DFT results

With r2SCAN, we obtain for an atomically thin sheet of SnWS4 in No. 8 (2-layer-thick film) a density of states within about 0.2 eV of the Fermi level of 0.256 states/eV per atom.

With r2SCAN, we obtain for InCuAuPt in No. 119 a density of states within about 0.2 eV of the Fermi level of 0.306 states/eV per atom and a mean Fermi velocity of 9.485 10⁵ m/s.

With PBEsol, we obtain for a (100) slab of Pd4Nb in No. 87 (6.2 Å thick) a density of states within about 0.2 eV of the Fermi level of 0.904 states/eV per atom.

With r2SCAN, we obtain for the (101) surface of Ti4CoGe3 in I4/mcm (6.6 Å film) a density of states within about 0.2 eV of the Fermi level of 0.987 states/eV per atom.

With r²SCAN+SOC, we obtain for a (110) slab of W2VGeSi5 in No. 107 (6.8 Å thick) a density of states within about 0.2 eV of the Fermi level of 0.672 states/eV per atom.

With PBEsol, we obtain for the (101) surface of BaIr2As2 in I4/mmm (15.4 Å film) a density of states within about 0.2 eV of the Fermi level of 0.413 states/eV per atom.

With PBEsol, we obtain for a (001) slab of Sn6Ni4Ca in No. 121 (14.0 Å thick) a density of states within about 0.2 eV of the Fermi level of 0.464 states/eV per atom.

With vdW-DF-cx, we obtain for a (001) thin film of RuY3Ba (thickness t ≈ 13 Å (ordered-cell indices)) a density of states within about 0.2 eV of the Fermi level of 1.070 states/eV per atom.

Calculations on the (010) surface of ScHf5C6 in C2/m (14.7 Å film) with r2SCAN yield a density of states within about 0.2 eV of the Fermi level of 0.293 states/eV per atom.

Calculations on MoWTa6 in No. 139 with r2SCAN yield a density of states within about 0.2 eV of the Fermi level of 1.058 states/eV per atom.

Calculations on a (10-10) slab of PdNbSi in No. 189 (3.7 Å thick) with HSE12s yield a density of states within about 0.2 eV of the Fermi level of 0.460 states/eV per atom.

Calculations on a (10-11) slab of Cu8Ag in No. 148 (3.8 Å thick) with PBEsol yield a density of states within about 0.2 eV of the Fermi level of 0.322 states/eV per atom.